r2SCAN+rVV10 predicts that FeSeBr7 (Pc) has a theoretical smallest direct band-gap energy E<sub>g</sub>,dir of 1.83 eV.
r²SCAN predicts that triclinic USrRa<sub>4</sub>O<sub>8</sub> (No. 2) has a magnetization M of 0.00 μB/atom.
PBE predicts that hexagonal Pt<sub>3</sub>Co<sub>2</sub>La (No. 191) has a formation enthalpy of -0.50 eV atom⁻¹.
r²SCAN predicts that hexagonal Be<sub>4</sub>OF<sub>6</sub> (No. 186) has an electronic contribution to the dielectric constant from r2SCAN of 1.93.
r²SCAN predicts that tetragonal CrMnCsSe<sub>2</sub> (No. 131) has a formation enthalpy of -1.02 eV atom⁻¹.
r²SCAN gives monoclinic ordered Cs<sub>0.5</sub>Li<sub>0.5</sub>HgBr<sub>3</sub> (No. 12) an electronic contribution to the dielectric constant from r2SCAN of 4.06.
r²SCAN predicts that tetragonal Al<sub>2</sub>AcSi<sub>2</sub> (No. 139) has a magnetization M of 0.00 μB/atom.
r²SCAN predicts that tetragonal U<sub>4</sub>P<sub>5</sub>S<sub>3</sub> (No. 107) (remark: the magnetic order is undecided) has a largest atom-resolved magnetic moment of 2.37 Bohr magnetons, a magnetization of 0.47 T, an absolute spin polarisation at the Fermi level of 82 % and an E(lowest non-FM order) − E(FM) of 0.0 meV per magnetic atom.
r2SCAN+rVV10 gives rhombohedral Cs<sub>2</sub>PbFeC<sub>6</sub>N<sub>6</sub> (No. 148) (without spin polarization) a mass per unit volume of 3.60 g/cm3 and a cohesive energy E<sub>c</sub> of 5.44 eV atom⁻¹.
PBE predicts that trigonal Pb<sub>2</sub>FeC<sub>6</sub>N<sub>6</sub> (No. 147) (compare: mixture) has an E<sub>g</sub> (PBE) of 3.27 eV.
r²SCAN gives Mn3O2(SO4)2 (P21/c) a theoretical smallest direct band-gap energy E<sub>g</sub>,dir of 0.10 eV.
r²SCAN predicts that NaFe(BF4)F2 (P2/c) (remark: the magnetic order is undecided) has a largest atom-resolved magnetic moment of 3.37 Bohr magnetons, a magnetization of 0.34 T and an E(lowest non-FM order) − E(FM) of 0.0 meV per magnetic atom.
r²SCAN gives monoclinic Nb<sub>3</sub>CeO<sub>9</sub> (No. 12) (remark: the magnetic order is undecided) a magnetization M of 0.00 μB/atom.
DD-r2SCANH with spin-orbit coupling predicts that rhombohedral SnBaCs<sub>2</sub>F<sub>6</sub> (No. 146) has a lowest direct band-to-band transition energy minus band gap in DD-r2SCANH of 0.17 eV.
r²SCAN gives tetragonal ULu<sub>2</sub>CaN<sub>4</sub> (No. 139) a formation enthalpy of -1.77 eV atom⁻¹.
HSE06 predicts that tetragonal Cu<sub>2</sub>LaTlO<sub>4</sub> (No. 123) has a theoretical bandgap energy of 2.14 eV.